Simulation summary

Calculations on triclinic C10H18O3 in P-1 with r2SCAN+rVV10 yield a hole mass (at 9° from [1−10]) of 10 m_e and a hole mass (at 4° from [110]) of 45 m_e.
Calculations on C14H28CdN2O12S2 in P-1 with r2SCAN+rVV10 yield a hole mass (along [1−10]) of 1.4 m_e.
With DFT (r2SCAN), we obtain for orthorhombic AgN3O4 in Pbca a hole mass (along b) of 2.6 m_e and a hole mass (along c) of 11 m_e.
Calculations on orthorhombic Rb5Tl3O in Cmcm with DFT (r2SCAN) yield a hole mass (along c) of 0.34 m_e, a hole mass (along b) of 2.4 m_e and a hole mass (along a) of 7.8 m_e.